Computed values

| formula | space group | theory | ⟨d⟩ from the In site to its 4 NNs [Å] |
|---|---|---|---|
| In4SiGe3P4 | Cm, no. 8 | r2SCAN | 2.552 |
| GaInAsSb | Cc, no. 9 | r2SCAN | 2.736 |
| CuZnInSe3 | Cm | r2SCAN | 2.612 |
| Ga2In2As2PSb | P2 | r2SCAN | 2.649 |